Calculated properties

Task: estimate the r2SCAN meta-GGA result for the (110) surface of TiNiAg (I4mm) (13.4 Å film).
Answer: surface formation energy 1.7 J m⁻²

Q: What does r2SCAN meta-GGA give for the (110) facet of Ca₂BiF (No. 14) (film thickness 10.6 Å)?
A: The IP is 4.0 eV.